Y4HfRh5 (P4/mmm), (110) surface, 7.0 Å film by DFT-HSE06 => work function Φ 3.66 eV
(001) HfCoAs surface (Pnma, orthorhombic), slab thickness = 10.7 Å by PET-OMat-S (machine-learned potential) => surface formation energy 1.88 J/m²
Hf2Ti2N (Cmmm) by r2SCAN+rVV10+SOC (remark: doubtful: the cell and its end members may not have kept one structure) => excess enthalpy over a mechanical mixture of Cmmm Ti4N and Cmmm Hf4N 12.88 meV atom⁻¹
FeCuBi2O6 (R3, rhombohedral), neutral v_Bi center (site 2 of 2), 40-atom supercell by DFT-r2SCAN (remark: not the ground state) => average outward displacement of the defect's nearest neighbors 0.166 Å, maximum host-atom displacement 0.272 Å
IrCo2NiGa4 (R-3m), (10-10) surface, 3.6 Å film by r2SCAN+rVV10 => density of states within about 0.2 eV of the Fermi energy 0.517 states/eV per atom, spin polarisation near the Fermi level -3.65 %, largest atomic spin magnetic moment 1.906 μB
MgHfPtZn (F-43m, cubic) by DFT-PBEsol (remark: without LO-TO splitting) => highest Γ-point phonon frequency 271 1/cm
(11-20) Zr2ZnN surface (R-3m, rhombohedral), slab thickness = 6.5 Å by HISS+SOC (remark: doubtful: it includes the strain energy of another functional's geometry) => surface formation energy 2.04 J/m²
(010) CaMg5Sn6 surface (C2/m, monoclinic), slab thickness = 21.5 Å by DFT-HSE06 (remark: doubtful: it includes the strain energy of another functional's geometry) => surface formation energy 0.53 J/m²
BiSb2Te4 (R-3m, rhombohedral), 2D sheet, 2L by r2SCAN+D3(BJ) => work function Φ 4.34 eV
NaYP2S6 (P-1), neutral Y vacancy, 40-atom cell by DFT-r2SCAN => net spin magnetic moment per cell 1 μB, largest atomic spin magnetic moment 0.180 μB
r-BN (R3m, rhombohedral), neutral He_i center, 50-atom simulation cell, B-rich chemical potentials by rVV10 => defect formation enthalpy ΔHf 1.04 eV
PbO2 (C2/m) by TM => density of states within about 0.2 eV of the Fermi energy 0.155 states/eV per atom
(11-20) Fe2CoNi surface (R3m, rhombohedral), slab thickness = 3.7 Å by DFT-PBEsol => work function Φ 4.36 eV
(11-20) Au2SnSb surface (R3m, rhombohedral), slab thickness = 6.2 Å by DFT-HSE06 => calculated band gap Eg 0.00 eV
Ni3N (P6322), S substituting for N, 16.7% S by DFT-r2SCAN => density of states within about 0.4 eV of the Fermi energy 0.609 states/eV per atom
CaYCu2Ga4 (Amm2, orthorhombic) by DFT-PBEsol (remark: without LO-TO splitting) => highest Γ-point phonon frequency 232 1/cm
RbScS2, (11-20)-oriented slab, ~10 Å thick by DFT-PBEsol => E_vac − E_VBM 4.22 eV
Sc2NiAl8 (P4/mmm, tetragonal), Ti_Sc center, 1/8 substitution by rev-vdW-DF2 (remark: doubtful: it includes the strain energy of another functional's geometry) => substitution energy E_sub 0.45 eV
Ba3PbV2O8 (Amm2, orthorhombic) by DFT-r2SCAN => formation energy per atom -2.67 eV atom⁻¹
FeRh4Si2 (R-3m, rhombohedral) by DFT-HSE06 => density of states within about 0.2 eV of the Fermi energy 0.231 states/eV per atom, spin polarisation near the Fermi level -17.08 %, largest atomic spin magnetic moment 3.570 μB
HfTaNb (P3m1, trigonal) by r2SCAN+D3(BJ)-ATM+SOC => density of states within about 0.4 eV of the Fermi energy 1.217 states/eV per atom
NbRh (P4/mmm), Pt substituting for Rh, 1 in 16 by DFT-r2SCAN => lattice parameter a 2.849 Å, c lattice constant 3.860 Å, mean distance between the dopant and its 12 nearest neighbours 2.826 Å, relative change in mean atomic volume 0.207 %
K2MnI5 (I4mm, tetragonal) by GAM => largest atomic spin magnetic moment 4.076 μB
Ga5Al3N4P4 (Pm, monoclinic), As_P center (site 2 of 4), 1/8 substitution by DFT-HSE06 => calculated HOMO-LUMO gap 0.000 eV
Cs3Bi2Cl9 (P321, trigonal), Pb_Bi center, 1/4 substitution by PBEsol+D3(BJ) (remark: doubtful: it includes the strain energy of another functional's geometry) => substitution energy E_sub 0.84 eV
GeS2 (I-42d, tetragonal), Ir_Ge center, dopant: Ir, 10% by TASK => net spin magnetic moment per cell 1 μB, largest atomic spin magnetic moment 0.513 μB
(110) Ti4RuFe3 surface (P4/mmm, tetragonal), slab thickness = 8.4 Å by DFT-HSE06 => work function Φ 4.62 eV
HfTa5N6 (P-3m1, trigonal), neutral v_Hf center, 48-atom supercell by r2SCAN+D3(BJ)-ATM => density of states within about 0.4 eV of the Fermi energy 0.286 states/eV per atom
Y8Te (P-62m), Bi substituting for Y (12-fold site), 1 in 24 by DFT-HSE06 => density of states within about 0.4 eV of the Fermi energy 0.831 states/eV per atom
Ba6PdAu2Ag (R3, rhombohedral), neutral v_Au center (next to 1 Ag and 6 Ba), 30-atom supercell by DFT-PBEsol => density of states within about 0.4 eV of the Fermi energy 0.745 states/eV per atom
(001) Fr5HF4 surface (I4/m, tetragonal), slab thickness = 12.3 Å by DFT-HSE06 (remark: doubtful) => calculated band gap Eg 3.21 eV
Ru2CoNiAl4 (P4/mmm, tetragonal), Pd_Ru center (site 1 of 2), 1/8 substitution by DFT-r2SCAN (remark: doubtful: it includes the strain energy of another functional's geometry) => substitution energy E_sub -0.10 eV